{"formula": "Ta5N6", "sg": "P63/mcm", "case": "C trapped at a vacancy of N, C next to 5 Ta and 1 N", "xc": "r2SCAN meta-GGA", "remark": "the real crystal is probably full of vacancies, unlike this ideal one", "ħω_min of the three C normal modes (frozen host) [meV]": 65, "ħω_2 of C in the frozen host (ω_1 ≤ ω_2 ≤ ω_3) [meV]": 94, "highest C vibrational frequency ħω in the rigid-lattice approximation [meV]": 94}
{"formula": "N on C's site with added H near the interface of nitrided SiO2 on the polar faces of 4H-SiC", "case": "3.8 Å into the 4H-SiC from interface 1, the Si face, (0001), of 4H-SiC against nitrided SiO2", "xc": "HSE06 hybrid DFT", "remark": "one site in one model; not checked against measurements", "E_bind of H (isolated-atom reference, positive = stable against loss of the atom), same charge 0 with and without the atom [eV]": 2.32, "BE w.r.t. free H atom (positive = bound, midgap E_F in 4H-SiC) [eV]": 0.50, "H binding energy E_b (free-atom reference, positive if bound, E_F at the 4H-SiC CBM) [eV]": 2.07}
{"formula": "MoCl5 adsorbate on bixbyite Y2O3(111) bearing 3.1 bridging F per nm² from fluorination", "case": "coverage 0.52 per nm², intact", "xc": "r2SCAN+rVV10", "E_def,surf [eV]": 2.05, "adsorbate distortion energy [eV]": 1.82, "adsorbate-slab interaction energy, excluding deformation energies [eV]": -7.20, "E_ads,nl (nonlocal dispersion part of the adsorption energy) [eV]": -0.56, "change in vibrational zero-point energy (ZPE) due to adsorption [eV]": 0.03, "maximum harmonic frequency of the adsorbate [1/cm]": 700}
{"formula": "rupture of the Si-N bond of Si(NHSiH3)(NH2)2-NH2 (cluster model of silicon nitride) in aqueous solution by the anion HO2⁻ with its O-O bond kept", "case": "3 further explicit waters, etchant at 1 mol/L, associative path", "xc": "r2SCAN-D4/SMD//B3LYP-D4", "remark": "this method missed its lab check", "Gibbs free energy of the reactant complex relative to the separated reactants at 25 °C [kJ/mol]": 12.4, "ΔG‡(TS1) vs. separated reactants (Si–O formation, 25 °C) [kJ/mol]": 35.1, "Gibbs free energy of the first intermediate (adduct) relative to the separated reactants at 25 °C [kJ/mol]": 28.0, "Gibbs energy ΔG of transition state 2 (transfer of hydrogen) relative to the infinitely separated reactants at 25 °C [kJ/mol]": 25.0, "ΔG of the second intermediate vs. separated reactants (adduct, 25 °C) [kJ/mol]": 2.3, "Gibbs free energy of TS3 (Si-N bond cleavage) relative to the separated reactants at 25 °C [kJ/mol]": 6.7}
{"formula": "bare Ta(110) surface", "case": "O atom (bonded to H and C, and to 2 Ta of the surface) of intact adsorbed hexafluoroacetylacetone (enol), coverage 0.81 per nm²", "xc": "r2SCAN on r2SCAN+rVV10 geometries", "Bader charge on O in the ground state [e]": -1.23, "Bader charge of O with the core hole (hole charge included) [e]": -0.82, "adsorbate Bader electron gain in the core-hole state (overstates charge transfer)": 0.60}
{"formula": "gas-phase ion-pair formation e⁻ + Sb(NMe2)3 → Sb(NMe2)2⁻ + NMe2⁺ (rearranged) + e⁻", "xc": "PBE0-D3(BJ)//ωB97X-D3(BJ)", "remark": "not checked against measurements", "thermochemical threshold at 0 K [eV]": 7.06}
{"formula": "dissociation of adsorbed Si3H8 into adsorbed SiH3SiH2SiH2 and H on the I-covered, Si-terminated NbSi2(10-12) surface (5.2 I nm⁻²)", "case": "1.53 nm² cell", "xc": "RPBE//rev-vdW-DF2", "remark": "not checked against measurements; an adsorbed state may be short-lived; the layer rearranges into a higher form than its reference, and a lower one may exist", "ΔE of reaction with adsorbates at infinite separation [eV]": -0.67}
{"formula": "WSi2", "sg": "I4/mmm", "case": "interstitial B next to a vacancy of W, in a hole beside the vacant site", "xc": "r2SCAN meta-GGA", "remark": "not checked against measurements", "formation energy relative to that of off-center B on W's site [eV]": -0.47, "relative formation energy of B (most stable site = 0) under extreme W-rich conditions, at which a native defect forms at no energy cost [eV]": 7.62, "relative formation energy of B (most stable site = 0) under extreme Si-rich conditions, at which a native defect forms at no energy cost [eV]": 0.00, "defect formation energy relative to the lowest-energy B site, with chemical potentials halfway between their extremes [eV]": 3.49}
{"formula": "TaN(100) (cubic, clean, distorted)", "case": "surface Ta atom (bonded to 5 N, and to Cl and Mo of the adsorbate; 0.5 Å below the adsorbate-free surface's top heavy atom; one of 2 alike) beside reacted MoOCl4 (split into Cl4Mo (on N and Ta) and O (on Ta)), coverage 0.65 per nm²", "xc": "PBEsol ΔSCF on r2SCAN+rVV10 geometries", "remark": "its lab check passed, but had no case like this; the thin slab distorts; the surface is metastable, as it has a lower form; the slab is probably too thin, so it may be 0.4 eV off; other products may be lower", "Ta 4f7/2 binding energy shift relative to the substrate peak [eV]": 0.00}
{"formula": "cyclo[CH(CH3)CH2N(CH3)2SiHO]* + * → cyclo[CH(CH3)CH2N(CH3)2SiO]* + H* over Ni(111)", "xc": "optB88-vdW//rev-vdW-DF2", "remark": "the same calculation in rev-vdW-DF2 missed its lab check", "activation energy (E_a) relative to the adsorbed reactant state [eV]": 0.01}
{"formula": "KTaO3", "sg": "Pm-3m", "case": "cubic perovskite structure, in tension along [111], other stresses relaxed", "xc": "r2SCAN meta-GGA", "remark": "run without spin, though a magnetic state lies lower at the highest stress; past the first instability in r2SCAN", "true stress σ at a tensile strain of 45% [GPa]": 76.2, "true stress σ at a tensile strain of 47.5% [GPa]": 76.7, "true stress σ at a tensile strain of 50% [GPa]": 76.9, "true stress σ at a tensile strain of 52.5% [GPa]": 76.6, "true stress σ at a tensile strain of 55% [GPa]": 75.8, "true stress σ at a tensile strain of 57.5% [GPa]": 75.2}
{"formula": "Al(CH3)2Cl adsorbed on (110)-oriented, Al/Ir-terminated IrAl after predeposition of 3.9 Al atoms per nm²", "case": "1.02 nm² cell", "xc": "r2SCAN+rVV10//rev-vdW-DF2", "remark": "the same calculation in rev-vdW-DF2 missed its lab check on clean surfaces; it may split as it lands", "E_ad (negative = bound) [eV]": -1.98, "adsorption energy difference from the bare surface (positive if weaker) [eV]": 0.22}
{"formula": "surface reaction RuCl4(ads) + Al(ads) → RuCl3(ads) + AlCl(ads) on Ru(0001) bearing 13.8 preadsorbed Al per nm²", "case": "1.02 nm² cell", "xc": "rev-vdW-DF2", "remark": "the surface itself rearranges; the barrier may be too low, as DFT didn't follow the whole path", "stretched Ru-Cl bond length in the TS geometry (bond breaking) [Å]": 2.76, "Cl-Al bond length in the transition state (forming bond) [Å]": 2.45, "magnitude of the imaginary vibrational wavenumber at the saddle point, slab kept rigid [1/cm]": 162, "zero-point energy contribution to the forward activation barrier [eV]": -0.03}
{"formula": "MgZn7Se8", "sg": "F-43m, No. 216", "case": "point defect Ga_Mg, an ordered alloy", "xc": "DD-RSH-CAM", "remark": "a charge may not be stable; this method missed its lab check", "(-1/+1) thermodynamic transition level above the valence band edge [eV]": 3.16, "(-1/+1) thermodynamic transition level below the conduction band edge [eV]": 0.04}
{"formula": "the aqueous oxidation of the Si-Si bond of SiH2(OH)-SiH2BH3⁻ (a cluster model of boron-doped silicon) by peracetic acid", "case": "3 further explicit waters, etchant at 1 mol/L, a second alternative to the lowest path found, one-step oxidation", "xc": "LC-ωPBE-D3(BJ)/SMD//B3LYP-D4", "remark": "this method missed its lab check", "largest free energy barrier at 25 °C measured from the reactants or any preceding minimum [kJ/mol]": 127.5}
{"formula": "HfO2/SiO2 bilayer on (001)-oriented Si0.5Ge0.5 epitaxially strained to the Si lattice", "case": "Si dangling bond (backed by one Ge, one O and one Si) with added F (charge 0; 0.2 Å into the Si0.5Ge0.5 from the Si0.5Ge0.5/SiO2 interface at the channel's upper face; nearest its centre are F at 0.8 Å, Si at 0.8 Å and O at 2.1 Å) in a stack", "xc": "PBEsol on HSE06 geometries", "remark": "atoms' shifts narrowly missed their lab check; one small model of the interface; the alloy is an ordered stand-in", "defect-induced initial-state ΔE_B(O 1s) for one atom at a distance of 3.8 Å from the defect center [eV]": -0.06, "defect-induced initial-state ΔE_B(O 1s) for one atom at a distance of 3.9 Å from the defect center [eV]": -0.05, "defect-induced initial-state ΔE_B(Si 2p) for one atom at a distance of 4.0 Å from the defect center [eV]": -0.03, "defect-induced initial-state ΔE_B(Si 2p) for one atom at a distance of 4.3 Å from the defect center [eV]": 0.02, "defect-induced initial-state ΔE_B(Ge 2p) for one atom at a distance of 4.3 Å from the defect center [eV]": 0.02, "defect-induced initial-state ΔE_B(Si 2p) for one atom at a distance of 4.4 Å from the defect center [eV]": -0.03}
{"formula": "polar orthorhombic (Pca21) ZrO2 with La on 6.25% of the cation sites and Ta on 6.25% of the cation sites", "case": "(001) film at 0% biaxial strain, one quasi-random Zr28La2Ta2O64 cell, uniform polarization reversal with the polar and spacer layers swapping roles", "xc": "HSE06 on r2SCAN+rVV10 geometries", "remark": "not checked against measurements", "polarisation switching barrier [meV per formula unit]": 26.7}
{"formula": "amorphous oxide with a metal composition of In:Ga:Zn = 4:1:1", "case": "O atom (bonded to 4 In; 3.79 Å from the defect) at interstitial H (charge -1; as a hydroxyl; nearest metals In at 2.6 Å, In at 2.6 Å, In at 2.7 Å, Ga at 3.1 Å and In at 3.1 Å)", "xc": "r2SCAN meta-GGA", "remark": "not checked against measurements; a learned potential made the glass; metals trap two of the electrons, and in HSE06 such forms are almost never as stable as charge +1; includes a lasting rearrangement of the glass; without the cell's charged background, about 0.2 eV higher per unit of positive charge; with the core hole its sign may differ", "initial-state oxygen 1s core-electron binding energy minus its mean value in the film without defects [eV]": 0.32, "initial-state contribution to the O 1s binding energy shift, referenced to the same atom with no defect present [eV]": -0.14}
{"formula": "zinc blende GaSb", "case": "Be_Ga–Ga_Sb center, charge -1, C3v symmetry, further mode above the host's phonon bands: the 2nd highest of 2, largest on a Ga with 3 Ga as neighbours", "xc": "r2SCAN meta-GGA", "harmonic frequency [1/cm]": 268}
{"formula": "hydroxylated α-Al2O3(0001), with 15.3 bridging OH per nm²", "case": "V atom (in Cl2OV; bonded to O and 2 Cl, and to 3 O of the surface) of the adsorbed product of the step O-H* + VOCl3 → O-VOCl2* + HCl, coverage 0.73 per nm²", "xc": "HSE06 ΔSCF on r2SCAN+rVV10 geometries", "remark": "not checked against measurements; the product may have lower forms; less sure, as electrons probably drifted into a level that the hole pulls down; less sure for a transition metal in a compound", "V 2p3/2 core-level shift relative to V bonded to O and 3 Cl in gas-phase VOCl3 [eV]": -3.11}
{"formula": "4H-SiC", "case": "C_Si–V_Si center, 4H polytype, charge -2, Cs symmetry, atom: the defect's C, with 4 C as neighbours", "xc": "r2SCAN meta-GGA", "remark": "the ground state's spin is unsure; further local modes may be missing", "Einstein wavenumber ν̃_E in the stiffest direction with the remaining atoms held fixed [1/cm]": 759, "second-highest vibrational wavenumber from the single-atom partial Hessian (all other atoms frozen) [1/cm]": 677, "single-atom vibrational frequency in the softest direction with all other atoms frozen [1/cm]": 609}
{"formula": "hydroxylated wurtzite ZnO(10-10) with 3.0 terminal OH, 3.0 bridging OH and 3.0 H2O per nm²", "case": "C atom (in C5HF6O2; bonded to O and 2 C; one of 2 alike) of reacted hexafluoroacetylacetone (enol) (split into C5HF6O2 (on Zn) and H (on O)), coverage 0.75 per nm²", "xc": "r2SCAN ΔSCF on r2SCAN+rVV10 geometries", "remark": "not checked against measurements; other products may be lower", "initial-state part of the C 1s shift (relative to C bonded to O and 2 C in gaseous Hhfac, a mean over 2 such atoms) [eV]": -0.81}
{"formula": "zinc-blende GaP", "sg": "F-43m", "case": "Cd on Ga's site next to Si on Ga's site, charge 0", "xc": "r2SCAN meta-GGA", "remark": "such values missed their lab check, which had only other elements; one k-point can split like atoms by about 0.3 eV", "ΔE_B(P 2p) w.r.t. perfect bulk (initial-state approx., 1 atom, 4.2 Å from defect center) [eV]": -0.48, "ΔE_B(Ga 2p) relative to the perfect crystal (initial state, mean of 4 atoms 5.1 Å from the defect centre) [eV]": 0.18, "ΔE_B(Ga 2p) w.r.t. perfect bulk (initial-state approx., 1 atom, 5.8 Å from defect center) [eV]": 0.12}
{"formula": "anatase (TiO2)", "case": "point defect Cu_Ti, net spin 5 μB at charge +2 and 4 μB at charge +1", "xc": "HSE06 hybrid DFT", "remark": "the same atoms are lower as another defect", "mass-weighted atomic displacement between the relaxed +2 and +1 charge states [amu^½ Å]": 2.48, "maximum ionic displacement between the +2 and +1 charge states [Å]": 0.20}